Q: What does r²SCAN+rVV10 give for the reaction Zn (adatom) + In (top layer) → Zn (top layer) + In (adatom) (incorporation of an adatom) on clean InP (110) facet (1.47 nm² cell)?
A: The Bader atomic charge of the Zn adatom is 0.25 e and the net Bader charge of the top-layer Zn atom is 0.63 e.